* LiV(PO4)F (space group P-1): r2SCAN+U cathode specific energy vs. Li metal 596 Wh/kg
* LiMn2F7 (space group C2/c): r2SCAN+U cathode specific energy vs. Li metal 576 Wh/kg
* Li2Mn3F8 (space group P-1): r2SCAN+U cathode specific energy vs. Li metal 664 Wh/kg